Relaxed structures from a DFT study of interstitial O near the interface of SiO2 on Si0.5Ge0.5(001) strained to Si

They can include metastable forms and reference structures, such as a clean host or a free molecule. Learned potentials proposed many of the starting structures, and made any amorphous part.

A periodic cell (Ge44H6O70Si89), relaxed in r2SCAN:
209
Lattice="10.8886 0 0 0 10.8886 0 0.5626 0.159 30.5215" pbc="T T T"
O 8.371 2.626 0.24
O 2.839 8.111 0.152
Si 4.376 4.132 0.629
Si 1.681 7.031 0.62
Si 3.913 9.268 0.642
Si 1.253 1.121 0.685
Si 7.269 1.505 0.736
Si 9.441 3.741 0.819
Si 7.446 7.224 0.867
Si 9.155 8.874 0.908
Si 2.801 5.358 1.899
Ge 5.699 2.744 2.034
Ge 5.581 8.176 1.977
Si 2.753 10.789 2.013
Si 8.288 10.755 2.049
Ge 0.126 2.601 2.137
Si 8.297 5.387 2.059
Ge 0.161 8.088 2.1
Ge 4.186 1.326 3.339
Ge 4.185 6.723 3.349
Si 1.534 4.028 3.406
Ge 9.621 1.215 3.51
Si 6.989 4.069 3.505
Ge 9.694 6.665 3.51
Si 1.484 9.485 3.494
Si 6.891 9.508 3.467
Si 2.886 2.709 4.794
Si 2.873 8.12 4.797
Si 8.298 8.138 4.807
Si 8.319 2.685 4.857
Ge 0.18 5.302 4.906
Ge 5.547 5.383 4.851
Ge 0.121 10.776 4.934
Ge 5.529 10.849 4.853
Ge 1.539 1.338 6.232
Ge 1.56 6.759 6.249
Ge 6.965 6.778 6.238
Si 4.167 9.469 6.234
Ge 6.954 1.335 6.254
Si 4.184 4.034 6.25
Si 9.653 3.986 6.283
Si 9.6 9.442 6.281
Si 8.3 5.362 7.627
Si 2.841 10.815 7.632
Ge 0.159 2.687 7.692
Ge 5.587 2.731 7.663
Si 2.869 5.373 7.667
Ge 0.142 8.132 7.655
Ge 5.579 8.172 7.653
Si 8.28 10.817 7.658
Ge 4.178 1.324 9.022
Ge 9.643 6.728 9.04
Ge 9.628 1.301 9.082
Si 1.542 4.041 9.074
Si 6.982 4.06 9.069
Ge 4.203 6.771 9.075
Si 1.511 9.494 9.054
Si 6.946 9.509 9.073
Si 8.302 8.136 10.408
Si 2.891 2.713 10.46
Si 8.308 2.726 10.481
Ge 5.608 5.39 10.485
Ge 11.033 5.355 10.466
Si 2.856 8.18 10.461
Ge 11.029 10.808 10.491
Ge 5.55 10.864 10.458
Si 9.598 9.452 11.828
Ge 1.562 1.333 11.866
Ge 6.912 1.383 11.881
Si 4.223 4.048 11.877
Si 9.663 4.043 11.895
Ge 1.54 6.757 11.854
Ge 7.008 6.791 11.883
Si 4.169 9.548 11.867
Ge 10.964 8.097 13.22
Ge 5.592 8.231 13.211
Si 8.223 10.789 13.175
Ge 11.077 2.713 13.275
Si 2.915 5.397 13.262
Si 8.347 5.399 13.3
Si 2.87 10.87 13.334
Ge 5.569 2.782 13.382
Ge 9.605 1.235 14.503
Ge 4.273 6.836 14.631
Si 1.46 9.428 14.563
Si 1.597 4.068 14.665
Si 6.92 9.534 14.678
Ge 4.178 1.388 14.828
Si 7.023 4.14 14.756
Ge 9.648 6.767 14.772
Si 10.944 10.719 15.862
Si 8.386 2.652 15.968
Si 2.812 8.158 15.971
Ge 11.139 5.384 16.107
Ge 5.827 5.714 16.133
Si 8.282 8.242 16.082
Si 3.039 2.994 16.223
Ge 5.628 10.889 16.184
O 1.094 0.896 16.55
Si 10.089 3.602 17.251
Si 7.329 1.169 17.431
Si 4.248 4.6 17.37
Si 1.845 6.579 17.408
Si 3.978 9.608 17.352
Si 9.454 9.759 17.376
Si 0.82 2 17.706
O 2.315 2.647 17.712
Ge 6.955 7.208 17.774
O 3.079 5.627 17.923
O 8.421 10.928 17.924
H 3.056 10.56 18.033
O 5.036 3.973 18.65
H 9.661 3.982 18.609
O 6.843 2.026 18.735
O 1.141 7.221 18.729
O 10.021 8.973 18.702
Si 5.35 8.59 18.887
O 11.236 1.19 19.025
Si 6.36 3.426 19.391
O 7.574 4.51 19.415
O 9.627 6.428 19.463
Si 10.667 7.685 19.456
Si 8.039 6.064 19.641
O 5.933 9.898 19.72
O 4.774 7.563 20.037
Si 10.972 1.256 20.616
O 5.915 3.142 20.902
O 11.069 8.16 20.949
O 9.385 1.211 20.993
O 0.737 2.635 21.118
O 7.763 6.401 21.218
Si 5.669 10.451 21.227
O 0.754 10.803 21.245
O 4.693 0.844 21.324
O 3.316 3.042 21.497
Si 4.58 7.715 21.643
Si 4.765 2.404 21.756
O 7.089 10.908 21.821
O 1.606 5.011 21.898
Si 10.985 9.471 21.897
Si 1.826 3.391 22.035
O 3.052 7.32 21.991
Si 8.637 0.292 22.113
O 4.957 9.243 22.05
O 9.41 9.759 22.169
O 5.539 6.716 22.465
Si 7.049 6.188 22.663
Si 2.355 6.116 22.816
O 7.057 4.628 23.121
O 5.25 2.618 23.29
O 0.857 9.198 23.287
O 8.748 1.03 23.539
O 1.56 2.841 23.527
O 3.518 5.285 23.578
O 7.722 7.072 23.841
O 1.391 6.729 23.954
Si 6.264 3.596 24.098
H 1.983 3.255 24.285
Si 0.706 8.103 24.463
O 10.052 7.79 24.718
Si 8.112 1.286 24.993
O 7.264 2.663 24.952
Si 3.977 5.207 25.115
O 5.419 4.493 25.151
Si 8.599 7.327 25.178
O 7.176 10.909 25.419
O 2.834 4.294 25.801
O 4.048 6.674 25.769
O 1.353 8.664 25.818
O 9.351 1.488 26.017
O 8.693 5.938 26.012
O 8.011 8.5 26.132
O 5.48 8.859 26.157
H 2.922 10.619 26.169
O 0.766 2.878 26.433
Si 6.889 9.638 26.394
Si 4.568 7.724 26.885
Si 2.22 9.539 26.869
Si 10.212 2.405 27.022
Si 2.033 3.671 27.046
O 9.365 3.733 27.383
Si 8.948 5.295 27.472
O 3.302 8.504 27.531
O 3.047 2.683 27.827
O 5.259 4.161 27.92
O 6.852 10.226 27.904
O 1.574 4.854 28.033
O 5.385 6.856 27.996
O 1.268 10.208 27.998
O 10.149 6.118 28.212
O 5.264 1.451 28.276
O 10.58 1.506 28.313
O 7.573 5.389 28.313
Si 4.496 2.851 28.523
Si 5.99 5.465 28.581
Si 11.067 10.973 28.912
Si 6.094 0.251 28.997
Si 0.544 5.572 29.048
O 9.653 10.126 29.038
O 1.398 6.705 29.82
O 10.244 8.996 29.818
O 5.087 10.193 29.849
O 7.185 0.966 29.94
H 7.791 7.186 29.939
H 2.469 2.046 30.148
O 4.339 3.166 30.108
O 10.863 4.478 30.085
O 5.725 5.386 30.189
O 0.746 0.306 30.412

A periodic cell (Ge44H6O70Si89), relaxed in r2SCAN:
209
Lattice="10.8886 0 0 0 10.8886 0 0.5626 0.159 30.5215" pbc="T T T"
O 8.368 2.624 0.244
O 2.836 8.109 0.154
Si 4.373 4.13 0.63
Si 1.679 7.028 0.623
Si 3.91 9.267 0.645
Si 1.248 1.119 0.686
Si 7.267 1.502 0.739
Si 9.437 3.74 0.823
Si 7.442 7.223 0.87
Si 9.152 8.87 0.911
Si 2.799 5.356 1.902
Ge 5.696 2.741 2.036
Ge 5.578 8.175 1.98
Si 2.749 10.787 2.015
Ge 0.123 2.601 2.139
Si 8.293 5.386 2.062
Ge 0.158 8.084 2.104
Si 8.287 10.753 2.052
Ge 4.182 1.324 3.341
Si 1.531 4.027 3.409
Ge 4.182 6.721 3.351
Ge 9.619 1.214 3.512
Si 6.985 4.067 3.507
Ge 9.69 6.663 3.514
Si 1.481 9.482 3.497
Si 6.889 9.507 3.47
Si 2.883 2.707 4.797
Si 2.871 8.118 4.8
Si 8.295 8.137 4.81
Si 8.316 2.683 4.859
Ge 0.177 5.3 4.909
Ge 5.545 5.381 4.854
Ge 0.119 10.775 4.937
Ge 5.526 10.848 4.855
Ge 1.536 1.337 6.235
Ge 6.962 6.777 6.241
Si 4.164 9.468 6.237
Ge 6.951 1.334 6.256
Si 4.181 4.033 6.253
Si 9.649 3.985 6.285
Ge 1.557 6.758 6.252
Si 9.597 9.441 6.283
Si 8.297 5.361 7.629
Si 2.838 10.814 7.634
Ge 0.155 2.686 7.695
Ge 5.585 2.731 7.665
Si 2.865 5.372 7.669
Ge 11.028 8.132 7.657
Ge 5.576 8.171 7.655
Si 8.277 10.816 7.66
Ge 4.175 1.323 9.025
Ge 9.64 6.728 9.043
Ge 9.624 1.3 9.085
Si 1.538 4.04 9.076
Si 6.979 4.059 9.071
Ge 4.2 6.77 9.077
Si 1.508 9.493 9.057
Si 6.942 9.508 9.075
Si 8.298 8.135 10.411
Si 2.887 2.712 10.462
Si 8.305 2.725 10.483
Ge 5.605 5.388 10.487
Ge 11.03 5.354 10.468
Si 2.853 8.179 10.463
Ge 11.025 10.807 10.493
Ge 5.547 10.864 10.46
Si 9.595 9.451 11.83
Ge 1.558 1.331 11.868
Ge 6.909 1.382 11.883
Si 4.219 4.047 11.879
Si 9.659 4.042 11.897
Ge 1.536 6.756 11.857
Ge 7.005 6.79 11.885
Si 4.166 9.547 11.869
Ge 10.96 8.095 13.222
Ge 5.589 8.229 13.213
Si 8.219 10.787 13.177
Ge 11.073 2.712 13.277
Si 2.911 5.395 13.264
Si 8.343 5.397 13.302
Si 2.866 10.869 13.336
Ge 5.565 2.78 13.384
Ge 9.601 1.233 14.505
Ge 4.269 6.835 14.632
Si 1.457 9.426 14.565
Si 1.593 4.066 14.667
Si 6.916 9.532 14.681
Ge 4.175 1.386 14.83
Si 7.02 4.138 14.758
Ge 9.644 6.765 14.774
Si 10.94 10.716 15.864
Si 8.382 2.65 15.971
Si 2.808 8.156 15.973
Ge 11.135 5.381 16.109
Ge 5.823 5.711 16.134
Si 8.278 8.239 16.084
Si 3.035 2.991 16.225
Ge 5.624 10.887 16.187
O 1.09 0.893 16.552
Si 10.086 3.6 17.253
Si 7.325 1.167 17.434
Si 4.244 4.597 17.372
Si 1.841 6.576 17.41
Si 3.975 9.605 17.355
Si 9.451 9.757 17.378
Si 0.816 1.997 17.709
O 2.312 2.644 17.714
Ge 6.951 7.204 17.776
O 3.075 5.624 17.925
O 8.417 10.925 17.926
H 3.053 10.557 18.036
H 9.657 3.979 18.611
O 6.839 2.022 18.738
O 5.032 3.969 18.652
O 1.137 7.218 18.731
O 10.017 8.97 18.704
Si 5.346 8.587 18.889
O 11.234 1.188 19.028
Si 6.356 3.423 19.393
O 7.57 4.507 19.417
O 9.623 6.425 19.467
Si 10.663 7.682 19.458
Si 8.035 6.06 19.644
O 5.931 9.894 19.721
O 4.772 7.56 20.041
Si 10.969 1.256 20.618
O 5.911 3.14 20.904
O 9.381 1.21 20.995
O 11.067 8.159 20.95
O 0.732 2.635 21.119
O 7.759 6.396 21.222
Si 5.666 10.45 21.227
O 0.75 10.803 21.248
O 4.688 0.841 21.322
O 3.311 3.039 21.499
Si 4.577 7.713 21.646
Si 4.76 2.401 21.756
O 7.084 10.909 21.823
O 1.604 5.012 21.898
Si 10.981 9.47 21.898
Si 1.821 3.392 22.036
O 3.049 7.32 21.994
Si 8.633 0.291 22.114
O 4.955 9.242 22.052
O 9.405 9.757 22.168
O 5.535 6.715 22.469
Si 7.044 6.184 22.666
Si 2.352 6.116 22.818
O 7.05 4.625 23.124
O 5.245 2.612 23.291
O 0.852 9.198 23.289
O 8.747 1.026 23.541
O 1.554 2.843 23.529
O 3.513 5.283 23.58
O 7.719 7.068 23.844
O 1.388 6.729 23.957
Si 6.258 3.591 24.1
H 1.977 3.256 24.287
Si 0.703 8.103 24.465
O 10.049 7.789 24.72
Si 8.109 1.282 24.994
O 7.26 2.658 24.953
Si 3.972 5.205 25.117
O 5.411 4.485 25.154
Si 8.596 7.323 25.18
O 7.174 10.904 25.42
O 2.826 4.297 25.803
O 4.048 6.672 25.77
O 1.348 8.666 25.82
O 9.347 1.484 26.019
O 8.692 5.934 26.014
O 8.007 8.495 26.136
O 5.476 8.857 26.161
H 2.92 10.618 26.177
O 0.763 2.873 26.437
Si 6.887 9.635 26.397
Si 4.565 7.721 26.887
Si 2.216 9.537 26.874
Si 10.209 2.401 27.025
Si 2.03 3.667 27.049
O 9.362 3.729 27.386
Si 8.946 5.292 27.474
O 3.298 8.499 27.533
O 3.048 2.68 27.824
O 5.26 4.158 27.922
O 6.851 10.224 27.906
O 1.572 4.847 28.04
O 5.382 6.853 27.998
O 1.265 10.205 28.003
O 10.149 6.114 28.212
O 5.264 1.449 28.28
O 10.575 1.501 28.316
O 7.572 5.388 28.315
Si 4.495 2.849 28.525
Si 5.988 5.463 28.583
Si 11.062 10.968 28.916
Si 6.093 0.248 29
O 9.65 10.118 29.041
Si 0.542 5.569 29.051
O 1.396 6.702 29.823
O 10.245 8.991 29.822
O 7.185 0.962 29.943
H 7.788 7.184 29.941
O 5.086 10.189 29.851
H 2.466 2.04 30.148
O 4.335 3.165 30.109
O 10.857 4.477 30.088
O 5.723 5.383 30.192
O 0.739 0.304 30.417

A periodic cell (Ge44H6O70Si89, charge -1, net moment 1 μB), relaxed in r2SCAN:
209
Lattice="10.8886 0 0 0 10.8886 0 0.5626 0.159 30.5215" pbc="T T T"
O 8.482 2.474 0.092
O 2.806 8.124 0.127
Si 9.683 3.497 0.523
Si 4.404 4.173 0.648
Si 1.665 7.028 0.63
Si 3.864 9.302 0.622
Si 1.369 1.177 0.733
Si 7.304 1.497 0.72
Si 9.116 9.135 0.748
Si 7.407 7.475 0.789
O 9.062 4.934 0.913
Si 2.816 5.401 1.914
Ge 5.779 2.827 2.009
Ge 0.112 8.237 1.961
Ge 5.549 8.303 1.975
Si 2.821 10.847 2.042
Si 8.215 5.717 2.088
Si 8.267 10.827 2.138
Ge 0.152 2.584 2.164
Ge 4.239 1.424 3.335
Ge 4.195 6.792 3.343
Si 1.514 4.098 3.393
Si 1.47 9.546 3.446
Si 7.035 4.195 3.469
Ge 9.685 6.887 3.506
Si 6.855 9.592 3.514
Ge 9.603 1.292 3.559
Si 2.887 2.787 4.773
Ge 5.565 5.457 4.841
Si 2.857 8.191 4.769
Ge 5.52 0.056 4.891
Si 8.325 2.807 4.857
Ge 0.155 5.421 4.853
Si 8.28 8.265 4.85
Ge 0.133 10.831 4.931
Ge 1.557 1.4 6.22
Si 4.188 4.105 6.235
Ge 1.564 6.825 6.233
Ge 6.975 6.849 6.248
Si 4.144 9.535 6.227
Ge 6.972 1.433 6.258
Si 9.662 4.092 6.273
Si 9.603 9.535 6.309
Si 2.87 5.435 7.646
Si 8.299 5.427 7.629
Ge 0.144 8.196 7.645
Ge 5.568 8.243 7.64
Si 2.834 10.87 7.632
Ge 0.166 2.767 7.662
Ge 5.581 2.806 7.658
Si 8.283 10.907 7.663
Ge 4.179 1.379 9.014
Ge 9.644 6.792 9.037
Ge 9.634 1.385 9.076
Si 1.555 4.098 9.058
Si 6.987 4.119 9.065
Ge 4.196 6.832 9.065
Si 1.513 9.547 9.051
Si 6.951 9.573 9.058
Si 2.892 2.767 10.446
Si 8.3 8.199 10.393
Ge 5.551 10.909 10.445
Si 8.307 2.788 10.475
Ge 5.605 5.44 10.472
Ge 11.037 5.401 10.45
Si 2.853 8.235 10.453
Ge 11.024 10.86 10.476
Ge 1.57 1.373 11.85
Ge 1.55 6.795 11.844
Si 9.598 9.499 11.819
Ge 6.922 1.421 11.871
Si 4.226 4.089 11.866
Si 9.666 4.091 11.885
Ge 7.016 6.837 11.866
Si 4.168 9.593 11.853
Si 2.916 5.426 13.248
Ge 10.966 8.135 13.202
Ge 5.593 8.272 13.191
Si 8.223 10.821 13.169
Ge 11.079 2.751 13.253
Si 8.346 5.436 13.282
Si 2.869 10.904 13.318
Ge 5.568 2.814 13.37
Ge 9.613 1.265 14.491
Si 1.466 9.459 14.548
Si 1.602 4.091 14.648
Ge 4.277 6.87 14.612
Si 7.03 4.166 14.738
Si 6.92 9.56 14.67
Ge 4.176 1.413 14.82
Ge 9.649 6.798 14.755
Si 10.942 10.735 15.847
Si 8.386 2.675 15.953
Si 2.814 8.185 15.954
Ge 11.138 5.401 16.084
Ge 5.828 5.73 16.109
Si 8.278 8.259 16.071
Si 3.034 3.015 16.211
Ge 5.624 10.906 16.177
O 1.093 0.9 16.557
Si 10.091 3.62 17.236
Si 4.247 4.621 17.347
Si 7.331 1.182 17.409
Si 1.847 6.594 17.376
Si 3.986 9.611 17.356
Si 9.45 9.772 17.36
Si 0.817 2.014 17.699
O 2.311 2.665 17.706
Ge 6.962 7.2 17.762
O 3.085 5.653 17.91
O 8.425 10.946 17.918
H 3.075 10.554 18.065
O 5.033 3.993 18.634
H 9.665 4.001 18.596
O 6.835 2.03 18.719
O 1.137 7.229 18.701
O 10.012 8.98 18.692
Si 5.359 8.563 18.879
O 0.352 1.204 19.027
Si 6.346 3.425 19.374
O 7.567 4.501 19.43
Si 10.662 7.684 19.426
O 9.625 6.426 19.454
Si 8.038 6.055 19.64
O 5.949 9.865 19.724
O 4.803 7.533 20.046
Si 10.95 1.247 20.609
O 5.88 3.119 20.878
O 11.081 8.143 20.923
O 9.36 1.193 20.976
O 0.694 2.623 21.142
O 7.788 6.37 21.235
Si 5.661 10.425 21.218
O 0.725 10.792 21.246
O 4.666 0.805 21.294
O 3.288 2.994 21.492
Si 4.61 7.681 21.65
Si 4.743 2.364 21.729
O 7.061 10.92 21.831
O 1.616 4.987 21.883
Si 10.955 9.445 21.869
Si 1.807 3.365 22.037
O 3.081 7.287 22
Si 8.621 0.26 22.089
O 4.97 9.214 22.058
O 9.369 9.713 22.1
O 5.571 6.692 22.489
Si 7.072 6.126 22.672
Si 2.362 6.085 22.809
O 7.061 4.553 23.094
O 5.236 2.561 23.264
O 0.791 9.168 23.277
O 8.777 0.952 23.533
O 1.546 2.835 23.537
O 3.514 5.25 23.582
O 1.369 6.698 23.922
O 7.764 6.95 23.887
Si 6.269 3.519 24.071
H 2.057 3.195 24.272
Si 0.696 8.068 24.453
O 10.059 7.752 24.799
O 7.256 2.565 24.92
Si 8.126 1.2 24.982
O 5.438 4.426 25.126
Si 3.977 5.101 25.113
Si 8.617 7.222 25.237
O 7.203 10.806 25.402
O 2.87 4.076 25.722
O 4.02 6.545 25.823
O 1.42 8.636 25.76
O 9.361 1.416 25.998
O 8.768 5.834 26.072
O 5.441 8.806 26.139
O 7.967 8.379 26.177
Si 6.87 9.556 26.394
H 2.838 10.626 26.407
O 0.773 2.731 26.626
Si 4.555 7.651 26.881
Si 2.169 9.437 26.947
Si 2.072 3.595 27.044
Si 10.188 2.231 27.12
O 9.336 3.575 27.457
Si 8.977 5.159 27.533
O 3.283 8.401 27.547
O 1.702 4.958 27.823
O 3.08 2.67 27.901
O 5.271 4.168 27.914
O 6.845 10.177 27.895
O 5.448 6.846 27.973
O 1.098 9.902 28.067
O 10.413 1.171 28.327
O 5.338 1.464 28.27
O 7.598 5.323 28.346
O 10.182 5.939 28.307
Si 4.551 2.849 28.548
Si 6.015 5.458 28.59
Si 6.097 0.216 28.995
Si 0.67 5.403 28.991
Si 11.045 10.759 29.071
O 9.903 9.783 29.688
O 11.208 4.017 29.769
O 5.024 10.189 29.793
O 1.407 6.537 29.871
H 7.698 7.276 29.9
O 7.191 0.858 29.985
O 4.438 3.165 30.129
O 5.72 5.431 30.187
H 2.54 2.229 30.28
O 0.986 0.326 30.371

A periodic cell (Ge44H6O70Si89), relaxed in r2SCAN:
209
Lattice="10.8886 0 0 0 10.8886 0 0.5626 0.159 30.5215" pbc="T T T"
O 8.482 2.466 0.097
O 2.808 8.117 0.135
Si 9.683 3.493 0.514
Si 4.404 4.17 0.634
Si 1.665 7.018 0.621
Si 3.865 9.298 0.615
Si 1.367 1.166 0.72
Si 7.303 1.487 0.712
Si 9.119 9.129 0.737
Si 7.41 7.467 0.78
O 9.057 4.923 0.919
Si 2.82 5.397 1.91
Ge 5.778 2.821 1.998
Ge 0.112 8.226 1.954
Ge 5.554 8.299 1.967
Si 2.821 10.841 2.034
Si 8.211 5.713 2.086
Si 8.271 10.822 2.133
Ge 0.162 2.584 2.151
Ge 4.239 1.421 3.325
Ge 4.199 6.789 3.333
Si 1.514 4.096 3.389
Si 1.468 9.541 3.437
Ge 9.613 1.29 3.543
Si 7.027 4.189 3.463
Ge 9.684 6.882 3.501
Si 6.855 9.589 3.509
Si 2.887 2.783 4.772
Si 8.33 2.798 4.849
Ge 0.156 5.423 4.848
Ge 5.562 5.457 4.836
Si 2.86 8.188 4.764
Si 8.282 8.259 4.85
Ge 5.519 0.058 4.882
Ge 0.134 10.832 4.923
Ge 1.553 1.397 6.214
Ge 6.968 1.431 6.248
Si 4.191 4.105 6.232
Ge 1.561 6.826 6.227
Ge 6.969 6.845 6.241
Si 4.148 9.538 6.22
Si 9.664 4.093 6.263
Si 9.607 9.538 6.303
Si 2.871 5.441 7.648
Si 8.302 5.431 7.629
Ge 0.145 8.193 7.646
Ge 5.569 8.24 7.639
Si 2.836 10.876 7.632
Ge 0.168 2.764 7.659
Ge 5.585 2.803 7.658
Si 8.287 10.912 7.664
Ge 4.183 1.382 9.014
Ge 9.65 6.791 9.038
Ge 9.64 1.386 9.076
Si 1.55 4.1 9.056
Si 6.983 4.122 9.066
Ge 4.202 6.833 9.065
Si 1.509 9.551 9.051
Si 6.947 9.576 9.056
Si 2.892 2.767 10.448
Si 8.3 8.196 10.396
Si 8.308 2.788 10.48
Ge 5.604 5.447 10.478
Ge 11.037 5.405 10.454
Si 2.854 8.234 10.456
Ge 5.551 10.917 10.45
Ge 11.025 10.869 10.481
Ge 1.544 6.802 11.847
Si 9.598 9.505 11.819
Ge 1.568 1.381 11.856
Ge 6.917 1.428 11.875
Si 4.225 4.094 11.87
Si 9.668 4.095 11.89
Ge 7.012 6.842 11.872
Si 4.173 9.596 11.859
Ge 10.962 8.138 13.209
Ge 5.593 8.272 13.201
Si 8.221 10.829 13.174
Ge 11.076 2.751 13.265
Si 2.915 5.436 13.256
Si 8.348 5.443 13.29
Si 2.87 10.912 13.325
Ge 5.567 2.818 13.376
Ge 9.611 1.268 14.498
Ge 4.28 6.871 14.622
Si 1.465 9.463 14.552
Si 1.6 4.097 14.656
Si 7.029 4.17 14.743
Si 6.921 9.564 14.675
Ge 4.181 1.416 14.826
Ge 9.651 6.802 14.764
Si 10.945 10.743 15.855
Si 8.385 2.679 15.962
Si 2.813 8.188 15.96
Ge 11.136 5.404 16.095
Ge 5.829 5.734 16.12
Si 8.279 8.263 16.079
Si 3.034 3.016 16.22
Ge 5.623 10.906 16.185
O 1.097 0.916 16.548
Si 10.09 3.623 17.248
Si 7.328 1.186 17.419
Si 4.249 4.622 17.357
Si 1.846 6.599 17.385
Si 3.983 9.614 17.363
Si 9.455 9.777 17.37
Si 0.818 2.015 17.708
O 2.311 2.671 17.71
Ge 6.964 7.206 17.772
O 3.084 5.655 17.906
O 8.425 10.95 17.915
H 3.066 10.563 18.055
O 5.034 3.995 18.639
H 9.661 4.007 18.604
O 6.832 2.034 18.723
O 1.137 7.235 18.704
O 10.016 8.983 18.695
Si 5.356 8.569 18.889
O 11.236 1.192 19.021
Si 6.347 3.428 19.385
O 7.567 4.505 19.424
Si 10.664 7.688 19.437
O 9.626 6.43 19.452
Si 8.042 6.056 19.65
O 5.946 9.873 19.721
O 4.802 7.534 20.045
Si 10.954 1.246 20.61
O 5.884 3.123 20.886
O 11.082 8.147 20.93
O 9.364 1.195 20.977
O 0.704 2.628 21.119
O 7.789 6.369 21.238
Si 5.663 10.429 21.222
O 0.732 10.793 21.247
O 4.669 0.809 21.296
O 3.292 3 21.491
Si 4.744 2.367 21.737
Si 4.608 7.681 21.653
O 7.067 10.919 21.825
O 1.616 4.991 21.876
Si 10.961 9.45 21.879
Si 1.808 3.369 22.029
O 3.079 7.289 21.998
Si 8.625 0.264 22.093
O 4.973 9.214 22.055
O 9.376 9.719 22.108
O 5.57 6.689 22.484
Si 7.071 6.124 22.677
Si 2.361 6.086 22.807
O 7.062 4.552 23.096
O 5.237 2.562 23.271
O 0.799 9.171 23.285
O 8.773 0.961 23.534
O 1.535 2.833 23.525
O 3.514 5.25 23.578
O 1.371 6.697 23.922
O 7.76 6.952 23.889
Si 6.27 3.521 24.077
H 2.047 3.185 24.262
Si 0.697 8.066 24.455
O 10.058 7.751 24.793
O 7.254 2.567 24.931
Si 8.122 1.2 24.984
O 5.438 4.431 25.128
Si 3.974 5.1 25.109
Si 8.618 7.222 25.235
O 7.2 10.804 25.4
O 2.869 4.069 25.714
O 4.01 6.542 25.825
O 1.413 8.628 25.771
O 9.356 1.408 26.006
O 8.769 5.833 26.07
O 5.441 8.8 26.133
O 7.969 8.377 26.178
Si 6.869 9.551 26.387
H 2.833 10.627 26.403
O 0.771 2.724 26.62
Si 4.553 7.649 26.877
Si 2.17 9.436 26.946
Si 2.071 3.589 27.033
Si 10.187 2.227 27.118
O 9.339 3.573 27.461
Si 8.977 5.157 27.528
O 3.288 8.405 27.55
O 1.701 4.952 27.817
O 3.078 2.666 27.897
O 5.271 4.164 27.914
O 6.842 10.17 27.891
O 5.446 6.845 27.973
O 1.108 9.902 28.079
O 10.417 1.174 28.334
O 5.338 1.462 28.274
O 7.599 5.322 28.347
O 10.179 5.938 28.309
Si 4.547 2.846 28.541
Si 6.016 5.457 28.582
Si 6.096 0.21 28.986
Si 0.669 5.398 28.979
Si 11.043 10.755 29.068
O 9.897 9.777 29.682
O 11.21 4.016 29.768
O 5.023 10.186 29.792
O 1.409 6.529 29.867
H 7.702 7.264 29.893
O 7.19 0.843 29.986
O 4.428 3.163 30.126
O 5.722 5.429 30.184
H 2.537 2.204 30.254
O 0.965 0.311 30.39
